| Crystal | Symmetry | Functional | Enthalpy of formation [eV/atom] |
|---|---|---|---|
| Sr2EuV2O8 | R-3m | r2SCAN | -3.11 |
| Ca4CeN4 | C2/m | r2SCAN | -1.17 |
| KSr2AtO6 | R-3 | r2SCAN | -1.76 |
| Ba3LaTa3O12 | R3m | r2SCAN | -3.34 |
| V3Ir2Pt3 | Immm | r2SCAN | -0.56 |
| NiRh5Al4 | P4/mmm | r2SCAN | -0.93 |
| BaCaHgP2 | Cmc21 | r²SCAN+rVV10 | -1.05 |
| Fe2WAl | Fm-3m | r2SCAN | -0.11 |
| CuGa3 | P4/mmm | r2SCAN | 0.07 |
| C14H10N2O9Re2 | P-1 | r²SCAN+rVV10 | -0.46 |
| Ba2ZrS4 | I4/mmm | r²SCAN+rVV10 | -2.25 |
| CsSbPoO6 | Imma | r2SCAN | -1.30 |
| BaAg2GeTe4 | I222 | r²SCAN+rVV10 | -0.59 |
| NpZn3As3 | R-3 | r2SCAN | -0.60 |
| U2Pd2Sn | P4/mbm | r2SCAN | -0.51 |
| C15H18FeLiN | P-1 | r²SCAN+rVV10 | -0.03 |
| CrV2(PO4)3 | C2/c | r²SCAN+U | -2.48 |
| Hf6RuZn | I4/mmm | r2SCAN | -0.22 |
| Nb2Ru3Ir3 | Pmmm | r2SCAN | -0.46 |
| Ta2NbW8 | C2/m | r2SCAN | -0.07 |
| CaCuGa5 | P4/mmm | r2SCAN | -0.22 |
| RbAuNpSe3 | Cmcm | r²SCAN+rVV10 | -1.28 |
| BaCaGa4O8 | Imm2 | r2SCAN | -2.47 |
| D019 WCo3 | - | r2SCAN | 0.09 |
| BaZn2Sn2 | I4/mmm | r2SCAN | -0.45 |
| Sc3Fe2Ge3 | Cmcm | r2SCAN | -0.62 |
| AgNb6Se8 | P-3 | r2SCAN | -0.88 |
| K2ZrSe2S | C2/c | r²SCAN+rVV10 | -1.60 |
| VPd9Ga2 | P4/mmm | r2SCAN | -0.42 |
| Pd6SnBi2 | I4mm | r2SCAN | -0.35 |
| LaAg4Zn | F-43m | r2SCAN | -0.15 |
| As2S3O12 | P21/c | r²SCAN+rVV10 | -1.29 |